Computed values

tetragonal BeSe in P4/nmm, #129 was studied in r2SCAN+rVV10, where its energy above the hull (EAH) equals 149 meV atom⁻¹, its cohesive energy equals 4.09 eV atom⁻¹ and its density ρ equals 3.92 g/cm³. In the lab, BeSe (F-43m) shows a cohesive energy of 725 kJ/mol (heats of formation). In the lab, BeSe (sphalerite, F-43m) shows a density of 4.315 g/cm³. Within r2SCAN+rVV10, trigonal AgP2S6Sc in P-31c, #163 is found to have a CBM effective mass of 3.10 mₑ. orthorhombic B4GdMo in Pbam, #55 was studied in r²SCAN, where its gadolinium site moment equals 6.97 μ_B. tetragonal B4Np in P4/mbm, #127 was studied in r²SCAN, where its net magnetic moment μ equals 0.00 μ_B/atom. tetragonal Dy2Ge2Mg in P4/mbm, #127 was studied in r²SCAN, where its imaginary part of the interband dielectric function at 3 eV equals 15 and its imaginary part of the interband dielectric function at 5 eV equals 9.2. monoclinic O7Sr2Ta2 in C2/m, #12 was studied in r²SCAN, where its calculated V(∂Eg^dir/∂V) equals -1.44 eV and its bulk modulus (K) equals 87.8 GPa. triclinic CdB3O3(OH)5·H2O in P-1, #2 was studied in r2SCAN+rVV10, where its O 2p orbital occupancy per atom equals 5.0 and its oxygen 2p band centre (filled states only, valence band top at zero) equals -3.17 eV. Within r2SCAN+rVV10, K(H2)(SH) in Pmc21 is found to have an absolute value of eQV_zz/h at the sulfur nucleus of 29.3 MHz and a highest pure quadrupole resonance frequency of sulfur of 14.6 MHz.